DFT results

* dehydrated a-SiO₂ surface carrying free OH groups (1.4 per nm²) alongside strained, exposed Si atoms, Hf atom (in C3H9HfO3; bonded to 3 O, and to 3 O of the surface) of reacted Hf(OMe)4 (split into C3H9HfO3 (on O and Si) and CH3O (on Si)), coverage 0.69 × 10¹⁴ cm⁻²: HSE06 ΔSCF on r2SCAN+rVV10 geometries (remark: not checked against measurements; one small patch, and a learned potential made the glass; the surface is metastable, as it has a lower form; other products may be lower; less sure for a transition metal in a compound) core-level Hf 4f7/2 binding-energy shift (relative to Hf bonded to 4 O in gaseous Hf(OMe)4) 0.29 eV
* F⁻ attack on a GeH(SiH₃)₂-SiH₃ cluster representing SiGe with Ge–Si bond rupture in aqueous medium, microsolvated by 3 extra waters, 1 mol/L etchant, direct reaction without forming an adduct, not the most favorable path found: r2SCAN-D4/SMD//B3LYP-D4 (remark: this method missed its lab check; rough, as a constrained structure stands in for a saddle; ωB97M-V's barriers for Ge and SiGe are far above those from measured etch rates) Gibbs free energy barrier at 25 °C (largest rise from the reactants or any preceding minimum) 181.8 kJ/mol
* amorphous TiO2 with 4.1 OH per nm², reaction O-H* + Ru(tmm)(CO)3 → O-Ru(CO)3(tmm·H)* (Ru(tmm)(CO)3 = tricarbonyl(trimethylenemethane)ruthenium) at a full inhibitor layer of acetic acid (bound by AcOH + OH* → C2H3O2* + H2O; 4.1 per nm²), less one molecule per cell,, 1.46 nm² cell, gas at 10 Pa: transition-state theory on optB88-vdW//r2SCAN+rVV10 (remark: not checked against measurements; one patch of a glass that a learned potential made; the product can fall back, so it assumes a further step that takes 1 s; with estimated vibrations) log10(r_net / s⁻¹) per site at 150 °C, competing reactions neglected -2.6, log10(r_net / s⁻¹) per site at 250 °C, competing reactions neglected -3.5, log10(r_net / s⁻¹) per site at 350 °C, competing reactions neglected -5.1
* amorphous form of InGaZnO₄, O atom (bonded to 2 In, 1 Ga and 1 Zn; 2.74 Å from the defect) at interstitial H (charge -1; as H on metal; nearest metals In at 1.9 Å, In at 1.9 Å, Ga at 2.8 Å, Ga at 2.8 Å and Zn at 3.2 Å): HSE06 on r2SCAN geometries (remark: such values missed their lab check; a learned potential made the glass; usually not the lowest form at this charge; includes a lasting rearrangement of the glass) ¹⁷O NMR quadrupolar coupling parameter C_Q -2.41 MHz
* cubic BAs in F-43m, Mo on B's site, charge -1, no free-carrier scattering, 1e20 defects/cm³: PBEsol (partly with r2SCAN force constants) + T-matrix and Boltzmann transport (remark: the same calculation in r2SCAN missed its lab check on dopants that give free carriers; from a small supercell, whose images affect the defect strongly) phonon thermal conductivity at 300 K with the defect's mass mismatch but unchanged force constants 177 W/(m K), LTC at 300 K with the defect modelled solely by changes in interatomic force constants 156 W/(m K)
* otherwise uncovered (001) face of silicon in its 2×1 reconstruction, band of the Si-Si stretch of SiH2 bonded to two Si (mixed with the motion of the slab's own bonds; the lower in wavenumber of 2 such; one mode per cell) at the reacting site before the step SiH2* → Si* + H2(g) (bridging the two atoms of one dimer (Si and Si)), cell area 2.4 nm²: GGA-PBEsol (remark: not checked against measurements; less sure, as it couples to atoms that were held) absolute IR intensity A per cell (E-field perpendicular to the surface) 0.0 km/mol
* first intermediate in the aqueous cleavage of the In-O bond of [In(OH)3-OSi(OH)3]⁻ (a cluster model of a silicate of In) by HF with H3O⁺, 3 further explicit waters, etchant at 1 mol/L, its parts already together, a path on which the metal first binds the new group; at this point: with the bond whole and a new group other than water on the metal: B3LYP-D4/C-PCM length of the In–O bond to the leaving group 2.129 Å, internuclear separation R(In–F) of the new bond 2.068 Å, new bond–leaving group bond angle 171 degrees
* the gas-phase reaction BiMe2(SH) → BiMe2 + SH: PBE0-D3(BJ) interatomic distance from bismuth to the sulfur atom of the leaving ligand in the reactant 2.528 Å, overall Wiberg-Mayer bond order between the leaving ligand and the rest of the complex 0.92, relaxed stretching force constant of the bond being broken 161 N/m, Bader fragment charge of the leaving ligand before dissociation -0.43 e, electronic dissociation energy to frozen fragments 266 kJ/mol
* bare (010) surface plane of NiSi (Pnma indexing, shortest cell edge along b), reaction RuO4 → RuO3* + O*, A = 1.13 nm², P = 10 Pa: transition-state theory on r2SCAN+rVV10 (remark: this method missed its lab check on sticking probabilities; a higher saddle may lie on the way; a structure isn't fully relaxed; other bonds change too; the slab has a lower form) log kb (base 10, backward reaction, s⁻¹) at 250 °C 0.1, log10 of the reaction probability per impingement at T = 250 °C 0.0
* Ru self-diffusion along the (112̄2)[11̄00] STGB in hcp Ru: r²SCAN (remark: this method missed its lab check) Ru monovacancy formation energy 2.33 eV, E^f_SIA (Ru) 4.47 eV
* gas-phase reaction As(NHMe)3 → As(NHMe)2 + NHMe: PBE0-D3(BJ) (remark: not checked against measurements) bond dissociation enthalpy (BDE) at 298 K 259.0 kJ/mol, ΔS(298 K, 1 bar) for the reaction 188 J/(mol K)
* free pair of neutral barium and platinum atoms, lowest-energy spin-unrestricted solution found: scalar-relativistic r2SCAN net number of unpaired electrons at 1.5 Å 0.00, net number of unpaired electrons at 1.6 Å 0.00, net number of unpaired electrons at 1.8 Å 0.00, net number of unpaired electrons at 2 Å 0.00, net number of unpaired electrons at 2.2 Å 0.00